| crystal | symmetry | case | method | remark | Franck–Condon shift d_FC in charge state -1, from the geometry of charge state -2 [eV] | dimensionless Huang–Rhys coupling constant S for the defect relaxing in charge state -1 from its charge -2 geometry | energy of the effective phonon mode at charge -1, 1D configuration coordinate for the -1/-2 transition [meV] | Franck–Condon shift d_FC in charge state -2, from the geometry of charge state -1 [eV] | dimensionless Huang–Rhys coupling constant S for the defect relaxing in charge state -2 from its charge -1 geometry | energy of the effective phonon mode at charge -2, 1D configuration coordinate for the -1/-2 transition [meV] |
|---|---|---|---|---|---|---|---|---|---|---|
| α-Al2O3 | R-3c | C on Al's site next to a vacancy of O, net spin 2 μB at charge -1 and 1 μB at charge -2 | hybrid DFT (HSE06) | the same atoms are lower as another defect; it has rearranged away from the named sites; such values missed their lab check | 1.76 | 23 | 72 | 1.80 | 24 | 70 |